Calculated properties

crystal, space group, case, functional, remark, ⁷⁵As hyperfine principal component A1 (ordered by increasing magnitude) [MHz], intermediate-magnitude principal value of the ⁷⁵As hyperfine tensor [MHz], ⁷⁵As hyperfine principal component Azz (largest in magnitude) [MHz]
cubic gallium(III) arsenide, -, "Si_As–Si_As center, charge -1, spin 1/2, about C2v symmetry, nucleus: As with 4 Ga at 2.45 to 2.46 Å, 4.01 Å from the atom with the most spin, mean of 2 alike", hybrid DFT (HSE06), "probably depends on the cell's size; rough, as it's sensitive to the k-mesh; the isotropic part lacks core polarization; in a test radical the isotropic part was over 25% off the all-electron value", 2.51, -15.7, -18.7
bixbyite indium sesquioxide, -, "As_O defect, charge +2, spin 1/2, about C1 symmetry, nucleus: As with 1 O at 1.79 Å and 3 In at 2.43 to 2.76 Å, part of the defect and with the most spin", hybrid DFT (HSE06), this charge is never the stable one; the isotropic part lacks core polarization; in a test radical the isotropic part was over 25% off the all-electron value, -260, -271, 411
wurtzite GaN, P63mc, "As on N's site next to Mg on Ga's site, charge 0, spin 1/2, about C3v symmetry, nucleus: As with 3 Ga at 2.28 to 2.29 Å and 1 Mg at 2.52 Å, part of the defect and with the most spin", hybrid DFT (HSE06), the isotropic part lacks core polarization; in a test radical the isotropic part was over 25% off the all-electron value, -96.7, -96.7, 530